AlH3 on Cu(111) was studied in detailed balance with unit sticking on r2SCAN+rVV10//rev-vdW-DF2 (remark: the same calculation in rev-vdW-DF2 missed its lab check on binding energies; some starts fell apart, so it may be short-lived), where its log10 of the thermal desorption rate constant k_des in s⁻¹ at 200 °C equals -7.2, its log10 of the thermal desorption rate constant k_des in s⁻¹ at 300 °C equals -3.1 and its log10 of the thermal desorption rate constant k_des in s⁻¹ at 400 °C equals -0.3.
*Al(C2H5)(CH3) → *Al(CH3) + *C2H5 on the Al-terminated (110) facet of Al3Ta was studied in RPBE//rev-vdW-DF2 (remark: this method puts whole depositions too far uphill), where its ΔEr (each adsorbed species calculated separately) equals 0.13 eV.
anatase TiO2:Pb (2 Pb replacing Ti, 2 O vacancies, 8-formula-unit cell) (space group P-1, lowest-energy configuration sampled, fully relaxed at zero pressure) was studied in GGA-PBEsol (remark: not checked against measurements; the anatase cell is probably only metastable), where its O character of the VBM equals 0.66, its Pb character of the VBM equals 0.27, its Ti character of the VBM equals 0.07 and its Ti weight at the conduction band minimum (CBM) equals 0.97.
The band of the Si-F stretch of F bonded to Si (one mode per cell) on F-terminated Si(111) (one F per surface Si atom) (cell area 1.2 nm²) was studied in GGA-PBEsol (remark: an idealized termination), where its harmonic vibrational wavenumber ν̃ equals 878 cm⁻¹.